HSE12 run on orthorhombic Ge1 La2 S5 (Pbam, orthorhombic), (100)-oriented surface, 7.7 Å film finished: theoretical band gap Eg = 1.7 eV
PBEsol+DMFT run on MnTi2S4 (C2/m) finished: theoretical band gap Eg = 0.0 eV
HSE run on orthorhombic Al3 As3 In2 P2 (Imm2, orthorhombic), (100)-oriented surface, 6.1 Å film finished: theoretical band gap Eg = 0.8 eV
HSEsol run on rock-salt vanadium mononitride finished: theoretical band gap Eg = 0.0 eV; vs measured: band gap = 0 eV (NaCl type, a metal, no gap)
GGA-PBEsol run on Nb1 Ru3, (0001) thin film, about 9 Å thick finished: theoretical band gap Eg = 0.0 eV
HSEsol run on monoclinic As1 Ga2 In1 Sb2 (Cm, monoclinic), (010)-oriented surface, 6.5 Å film finished: theoretical band gap Eg = 0.7 eV
sX-LDA run on triclinic Cu4 Se7 Si2 Te1 Zn2 (P1, triclinic) finished: theoretical band gap Eg = 1.3 eV
HISS run on orthorhombic Mg1 Pd4 Pt1 (Cmmm, orthorhombic), (100)-oriented surface, 7.8 Å film finished: theoretical band gap Eg = 0.0 eV